## RuRhAl2 [Pm], neutral Ru vacancy (site 1 of 3), 24-atom cell
SCAN results
remark: doubtful
DOS within ~0.4 eV of E_F: 0.278 states/eV per atom

## In2MnFeO6 [P-6m2]
SCAN results
remark: not the ground state
DOS within ~0.4 eV of E_F: 0.087 states/eV per atom
spin polarization around the Fermi energy: -27.68 %
largest on-site spin moment: 4.093 μ_B

## Zr2TaNbN4 [Pmm2], Hf-for-Nb substitution, 1 out of 4
r²SCAN results
DOS within ~0.4 eV of E_F: 0.329 states/eV per atom

## SnSiGe2 [P3m1], As substituting for Ge (next to 1 Ge and 3 Sn), under +2% of biaxial strain in the (0001) plane, 5.56% As
LDA results
DOS within ~0.4 eV of E_F: 0.152 states/eV per atom